Relaxed structures from a DFT study of a Ga vacancy near the interface of HfO2 on GaN(0001)

They can include metastable forms and reference structures, such as a clean host or a free molecule. Learned potentials proposed many of the starting structures, and made any amorphous part.

A periodic cell (Ga149H8Hf72N150O146, charge -1, net moment 2 μB), relaxed in HSE06:
525
Lattice="11.037 11.47 0 -11.92 11.47 0 0.3635 -0.1144 23.3649" pbc="T T T"
N -2.533 2.6 0.08
N 2.572 3.98 0.089
N -0.516 4.718 0.113
N -6.592 6.393 0.125
N 4.865 6.395 0.128
N -1.243 7.868 0.074
N -10.488 10.257 0.12
N 0.998 10.268 0.093
N -5.201 11.895 0.087
N 6.275 11.899 0.085
N -2.972 14.074 0.084
N -6.143 14.851 0.077
N 5.332 14.857 0.081
N 2.123 15.455 0.118
N -1.672 19.344 0.1
N 0.572 1.597 0.19
N 1.823 7.026 0.155
N -4.481 8.64 0.213
N 6.993 8.636 0.219
N -7.315 9.35 0.22
N 4.154 9.35 0.214
N 0.131 13.073 0.189
N -0.949 16.197 0.153
N 1.395 18.499 0.164
N -3.478 5.64 0.274
N -2.144 10.927 0.334
N 9.327 10.927 0.339
N -3.92 17.112 0.278
N -8.255 12.454 0.371
N 3.224 12.459 0.367
Ga 0.558 8.427 0.638
Ga 4.364 4.577 0.733
Ga -2.658 9.075 0.725
Ga 3.929 16.046 0.723
Ga 0.107 19.904 0.709
Ga -3.108 20.547 0.735
Ga -0.749 2.921 0.835
Ga -3.931 3.789 0.779
Ga -1.641 6.101 0.817
Ga -5.641 10.083 0.847
Ga -8.685 10.604 0.771
Ga 2.8 10.601 0.769
Ga -3.435 12.317 0.787
Ga 8.041 12.317 0.793
Ga -1.192 14.387 0.82
Ga -4.377 15.262 0.783
Ga 0.812 16.735 0.809
Ga -2.094 17.582 0.829
Ga 1.254 5.258 0.861
Ga -4.848 6.862 0.949
Ga 5.833 10.082 0.86
Ga -6.531 13.102 0.875
Ga 4.95 13.103 0.872
Ga -9.675 13.686 0.914
Ga 1.805 13.678 0.904
Ga 3.114 19.086 0.903
Ga 6.613 6.86 0.968
Ga 3.511 7.598 1.004
Ga -11.816 11.397 0.995
Ga -0.329 11.393 0.985
N 0.336 8.575 2.598
N 4.447 4.576 2.721
N 1.309 5.203 2.728
N -2.601 9.133 2.728
N 4 16.051 2.723
N 0.071 19.865 2.713
N -3.037 20.606 2.732
N -0.831 2.983 2.793
N -3.911 3.815 2.754
N -1.713 6.09 2.773
N -5.653 9.978 2.801
N 5.844 10.004 2.804
N -8.746 10.662 2.764
N 2.744 10.687 2.761
N -3.445 12.23 2.755
N 8.025 12.234 2.756
N -6.534 13.012 2.806
N 4.94 13.022 2.805
N -9.638 13.713 2.842
N 1.83 13.737 2.838
N -1.243 14.477 2.792
N -4.343 15.282 2.757
N 0.915 16.791 2.77
N -2.137 17.572 2.784
N 3.136 19.093 2.828
N -4.817 6.857 2.853
N 3.658 7.677 2.851
N -0.367 11.425 2.885
N -5.24 18.316 2.864
N -0.816 22.886 2.89
Ga -2.583 2.532 3.412
Ga 2.665 4.106 3.381
Ga -0.366 4.802 3.397
Ga -3.46 5.582 3.425
Ga 4.845 6.363 3.424
Ga -1.278 7.858 3.391
Ga -4.353 8.666 3.411
Ga 7.121 8.663 3.406
Ga -7.421 9.421 3.408
Ga 4.066 9.403 3.403
Ga -10.497 10.144 3.425
Ga 1.021 10.168 3.436
Ga -2.161 10.909 3.407
Ga 9.308 10.915 3.411
Ga -5.205 11.747 3.427
Ga 6.275 11.753 3.431
Ga -8.308 12.45 3.406
Ga 3.176 12.458 3.409
Ga -3.019 14.006 3.409
Ga -6.133 14.817 3.392
Ga 5.353 14.812 3.395
Ga 2.255 15.536 3.406
Ga -0.837 16.275 3.414
Ga -3.899 17.058 3.429
Ga 4.445 17.807 3.432
Ga 1.353 18.579 3.401
Ga -1.698 19.366 3.384
Ga 0.508 1.762 3.454
Ga 0.065 13.228 3.462
N 0.5 1.762 5.402
N 2.715 4.056 5.362
N -0.397 4.81 5.379
N -3.465 5.594 5.381
N 4.93 6.348 5.385
N -1.265 7.882 5.353
N -4.348 8.648 5.369
N 7.136 8.651 5.372
N -7.428 9.404 5.367
N 4.064 9.43 5.376
N 0.961 10.168 5.381
N -2.149 10.925 5.366
N 9.327 10.928 5.369
N -5.212 11.708 5.372
N 6.267 11.72 5.377
N -8.309 12.453 5.362
N 3.164 12.466 5.363
N 0.059 13.237 5.404
N -3.017 13.996 5.376
N 8.453 13.998 5.38
N -6.111 14.78 5.352
N 5.364 14.785 5.353
N 2.267 15.538 5.367
N -0.825 16.288 5.38
N -3.896 17.059 5.385
N 4.47 17.825 5.379
N 1.373 18.583 5.367
N -1.7 19.356 5.358
N 0.516 21.629 5.383
N 1.827 7.117 5.646
Ga 2.283 2.266 5.969
Ga -0.822 3.038 6.026
Ga 4.476 4.574 5.986
Ga 1.369 5.282 5.989
Ga -1.695 6.097 6.011
Ga -4.798 6.87 6.006
Ga 6.69 6.868 6.001
Ga 3.644 7.649 5.982
Ga 0.464 8.417 6.021
Ga -2.591 9.151 6.019
Ga 8.894 9.151 6.019
Ga -5.669 9.923 6
Ga 5.822 9.931 6.001
Ga -8.753 10.675 5.995
Ga 2.736 10.679 6.002
Ga -0.383 11.445 5.994
Ga 11.097 11.439 5.991
Ga -3.454 12.208 6.011
Ga 8.025 12.211 6.015
Ga -6.544 12.984 5.967
Ga 4.934 12.986 5.971
Ga 1.838 13.742 5.982
Ga -1.26 14.515 6.032
Ga -4.344 15.275 5.994
Ga 7.134 15.276 5.996
Ga 4.035 16.045 5.993
Ga 0.937 16.804 6.009
Ga -2.136 17.576 6.011
Ga 3.141 19.099 5.999
Ga 0.054 19.854 6.016
N 2.282 2.266 7.923
N 4.491 4.571 7.936
N -8.76 10.676 7.945
N -0.383 11.456 7.948
N 11.096 11.453 7.948
N -6.533 12.965 7.91
N 4.944 12.967 7.913
N 1.839 13.741 7.928
N -4.333 15.269 7.95
N 4.048 16.043 7.937
N -0.81 3.045 8.007
N 1.377 5.324 7.978
N -1.704 6.104 7.977
N -4.802 6.875 7.969
N 6.683 6.875 7.97
N 3.593 7.633 7.967
N 0.478 8.393 7.984
N -2.587 9.156 7.978
N 8.895 9.157 7.981
N -5.675 9.912 7.951
N 5.81 9.916 7.955
N 2.718 10.68 7.95
N -3.452 12.194 7.966
N 8.027 12.195 7.971
N -1.25 14.518 8.008
N 7.143 15.271 7.95
N 0.939 16.804 7.978
N -2.141 17.573 7.977
N 3.138 19.097 7.963
N 0.046 19.853 7.977
Ga 2.731 4.045 8.539
Ga -8.3 12.471 8.532
Ga 3.179 12.474 8.537
Ga -6.112 14.745 8.531
Ga 5.366 14.746 8.534
Ga 2.287 15.52 8.544
Ga 0.534 1.751 8.587
Ga -0.386 4.844 8.635
Ga -3.477 5.596 8.584
Ga 4.912 6.354 8.589
Ga 1.824 7.12 8.585
Ga -1.287 7.881 8.646
Ga -4.354 8.662 8.632
Ga 7.129 8.662 8.631
Ga -7.434 9.41 8.593
Ga 4.05 9.414 8.595
Ga 0.943 10.189 8.566
Ga -2.125 10.929 8.634
Ga 9.355 10.929 8.635
Ga -5.229 11.687 8.583
Ga 6.252 11.689 8.586
Ga 0.091 13.223 8.591
Ga -3.029 13.975 8.581
Ga 8.451 13.975 8.582
Ga -0.826 16.318 8.638
Ga -3.915 17.066 8.583
Ga 4.465 17.827 8.593
Ga 1.378 18.592 8.605
Ga -1.723 19.353 8.643
Ga 0.5 21.654 8.56
N 2.764 4.035 10.478
N -3.501 5.586 10.534
N -7.449 9.416 10.549
N 0.936 10.198 10.499
N -5.221 11.671 10.529
N 6.257 11.672 10.533
N -8.278 12.478 10.458
N 3.2 12.479 10.461
N -6.104 14.723 10.46
N 5.372 14.724 10.46
N 2.321 15.506 10.48
N -3.94 17.057 10.536
N 0.495 21.667 10.496
N 0.565 1.764 10.564
N -0.378 4.855 10.648
N 4.881 6.354 10.559
N 1.798 7.117 10.577
N -1.293 7.88 10.604
N -4.364 8.675 10.585
N 7.116 8.677 10.587
N 4.031 9.418 10.552
N -2.101 10.935 10.599
N 9.379 10.936 10.601
N 0.123 13.234 10.566
N -3.029 13.952 10.553
N 8.449 13.952 10.554
N 4.437 17.825 10.559
N 1.357 18.587 10.588
N -1.732 19.35 10.603
N -0.817 16.326 10.65
Ga 2.368 2.267 11.121
Ga -0.806 3.026 11.067
Ga 4.525 4.527 11.112
Ga 1.467 5.28 11.12
Ga -4.812 6.892 11.144
Ga 6.667 6.894 11.142
Ga 0.47 8.447 11.112
Ga -8.772 10.719 11.081
Ga 2.707 10.718 11.082
Ga 1.927 13.737 11.123
Ga -1.248 14.497 11.068
Ga -4.372 15.254 11.053
Ga 7.106 15.253 11.052
Ga 4.082 15.998 11.115
Ga 1.025 16.749 11.13
Ga 0.027 19.92 11.117
Ga 3.564 7.654 11.181
Ga -0.342 11.449 11.249
Ga 11.139 11.45 11.248
Ga -3.479 12.139 11.165
Ga 8 12.137 11.166
Ga -6.526 12.96 11.159
Ga 4.952 12.961 11.161
Ga 3.124 19.126 11.188
Ga -1.778 6.119 11.297
Ga -2.601 9.159 11.336
Ga 8.879 9.16 11.336
Ga -5.707 9.939 11.266
Ga 5.772 9.939 11.267
Ga -2.219 17.593 11.301
O -0.887 2.784 12.916
O 2.052 5.268 12.936
H -2.626 9.253 12.891
H 8.856 9.251 12.892
O -8.977 11.027 12.864
O 2.499 11.024 12.865
O -1.328 14.256 12.917
O 7.07 15.144 12.92
O -4.404 15.152 12.924
O -7.124 15.694 12.939
O 4.353 15.692 12.94
O 1.616 16.738 12.94
O 2.496 2.396 13.016
O -5.071 6.888 12.985
O 6.407 6.895 12.985
O 0.632 8.623 12.986
O -6.561 12.743 12.96
O 4.914 12.743 12.961
O 2.056 13.856 13.016
O 0.193 20.097 12.988
O 0.331 0.081 13.118
O -2.215 6.239 13.071
O 3.388 7.862 13.068
O -5.831 9.919 13.126
O 5.645 9.918 13.128
O -0.111 11.549 13.118
O -3.616 12.082 13.088
O 7.86 12.073 13.09
O -2.656 17.715 13.077
O 2.953 19.332 13.072
Hf 1.532 7.042 13.885
Hf -3.106 13.938 13.903
Hf 8.37 13.931 13.898
Hf 1.095 18.517 13.888
Hf 0.691 1.928 13.981
Hf 0.25 13.398 13.979
Hf -5.047 5.092 14.085
Hf -5.492 16.57 14.082
Hf -6.338 8.034 14.183
Hf 5.136 8.038 14.178
Hf -8.007 12.296 14.17
Hf 3.47 12.294 14.168
Hf 3.333 4.337 14.326
Hf -10.251 10.2 14.335
Hf 1.224 10.197 14.332
Hf 2.897 15.81 14.333
O 4.699 6.034 14.606
Hf -4.604 11.086 14.618
Hf 6.877 11.078 14.625
O 4.264 17.501 14.611
O -0.04 5.987 14.687
O -0.478 17.46 14.684
O -2.494 4.09 15.047
Hf -2.05 6.183 15.008
O -4.669 9.01 14.986
O 6.806 9.004 14.99
Hf -2.486 17.658 15.014
O -10.045 12.275 15.14
O 1.424 12.275 15.148
O -2.921 15.566 15.055
O 1.478 3.412 15.193
O -8.398 10.46 15.168
O 3.074 10.459 15.171
O 1.044 14.883 15.183
O -1.024 1.827 15.354
O 2.412 5.904 15.414
O -1.46 13.299 15.355
O 1.979 17.379 15.41
O 1.451 8.28 15.467
O -6.354 11.858 15.546
O 5.122 11.853 15.546
O -4.178 13.179 15.503
O 7.299 13.171 15.503
O -7.952 14.005 15.452
O 3.526 13.995 15.455
O 1.016 19.758 15.464
O -4.047 6.28 15.556
O -4.484 17.761 15.564
O -0.158 10.156 15.794
O -5.893 15.558 15.768
O 5.575 15.552 15.773
O -0.59 21.632 15.802
O -2.942 10.739 15.867
O 8.532 10.725 15.873
O -7.193 8.38 16.103
O 4.282 8.383 16.101
O -1.799 7.94 16.22
O -2.237 19.407 16.244
Hf 0.694 4.947 16.328
Hf 0.259 16.414 16.32
Hf -3.641 8.878 16.664
Hf 7.825 8.855 16.675
Hf 10.27 11.643 16.674
Hf -1.195 11.652 16.674
Hf -5.908 13.696 16.698
Hf 5.57 13.689 16.699
Hf -2.105 3.135 16.896
O -1.5 5.261 16.857
Hf -7.293 10.384 16.86
Hf 4.184 10.386 16.861
Hf -2.541 14.614 16.904
O -1.923 16.738 16.867
Hf 2.976 7.125 16.988
Hf 2.08 13.687 17.045
Hf 2.538 18.588 16.998
O -5.255 10.168 17.145
O 6.222 10.165 17.147
Hf -9.398 13.688 17.051
Hf -0.008 8.582 17.171
Hf -0.433 20.051 17.184
O 4.645 5.846 17.296
O 1.999 15.816 17.348
O 4.213 17.33 17.314
O 2.42 4.349 17.368
Hf -4.802 5.457 17.412
Hf -5.256 16.931 17.409
O 0.842 1.199 17.539
O 0.73 6.598 17.491
O 0.329 18.068 17.463
O -0.101 3.596 17.602
O 0.41 12.662 17.558
O -4.376 14.934 17.575
O 7.098 14.918 17.571
O -0.527 15.047 17.579
O -8.364 11.995 17.705
O 3.108 11.992 17.712
O -4.565 7.5 17.884
O 6.865 7.503 17.895
O 2.048 8.896 17.855
O 1.628 20.37 17.858
O -2.117 12.909 18.029
O 9.361 12.909 18.028
O -7.487 14.311 18.097
O 3.981 14.295 18.107
O -0.86 10.196 18.181
O -1.318 21.667 18.181
O -5.802 12.399 18.347
O 5.672 12.386 18.351
O -3.292 9.583 18.672
O 8.167 9.559 18.685
Hf 3.82 4.747 18.806
O -3.075 5.796 18.823
O 4.406 9.835 18.85
Hf 3.384 16.203 18.805
O -3.501 17.324 18.821
Hf -1.11 5.617 18.862
O -7.064 9.848 18.855
Hf -1.547 17.128 18.865
O 3.073 6.729 19.039
O -1.034 7.647 19.104
O 2.622 18.183 19.067
O -1.318 19.134 19.109
Hf 0.055 2.252 19.19
Hf -5.111 10.576 19.172
Hf 6.358 10.559 19.18
Hf -0.394 13.737 19.19
O -6.053 16.336 19.247
O 5.423 16.314 19.244
O 2.146 2.696 19.31
O 1.672 14.232 19.328
O -1.396 3.717 19.64
Hf -7.589 12.647 19.611
Hf 3.9 12.624 19.618
O -1.841 15.211 19.621
Hf -3.589 7.593 19.709
Hf -8.625 8.908 19.721
Hf 2.843 8.89 19.714
Hf -4.121 19.063 19.753
Hf -1.837 10.482 19.947
Hf 9.636 10.463 19.948
O -0.08 0.548 20.296
O -0.518 12.034 20.302
O -5.049 8.918 20.439
O -9.169 10.676 20.373
O 2.337 10.679 20.368
O -3.565 11.642 20.435
O 7.915 11.623 20.436
O 6.386 8.922 20.48
O 1.399 5.095 20.745
O -6.21 11.544 20.737
O 5.271 11.538 20.741
O -6.37 13.983 20.688
O 5.114 13.974 20.696
O 0.926 16.597 20.807
O 1.349 7.862 20.86
O 0.938 19.368 20.894
O -2.879 20.161 20.945
O 3.921 4.702 20.957
O -2.445 8.738 20.978
O 3.467 16.166 20.957
O -1.407 5.893 21.054
O -7.466 7.911 21.126
O 3.98 7.893 21.126
O -1.849 17.373 21.06
O -4.595 6.462 21.18
O -0.323 9.862 21.234
Hf -5.778 15.889 21.167
Hf 5.722 15.873 21.154
O -5.067 17.924 21.206
O 0.203 2.832 21.28
Hf -0.647 7.824 21.283
O -8.965 12.935 21.322
O 2.508 12.947 21.31
O -0.262 14.322 21.284
O -3.988 14.888 21.271
O 7.492 14.879 21.274
Hf -1.062 19.296 21.291
O -0.794 21.336 21.272
Hf 1.684 14.812 21.445
Hf 2.146 3.332 21.458
Hf 2.637 6.422 21.49
Hf -4.83 12.818 21.5
Hf 6.661 12.808 21.502
Hf 2.215 17.906 21.47
Hf -10.488 11.409 21.619
Hf 1.006 11.402 21.603
Hf -1.465 3.914 21.684
Hf -1.934 15.401 21.666
Hf -5.697 8.027 22.074
Hf 5.715 8.029 22.14
H -3.215 5.755 22.648
H -1.673 10.809 22.69
H 9.802 10.808 22.695
H -7.949 12.443 22.72
H 3.534 12.447 22.715
H -3.667 17.239 22.656
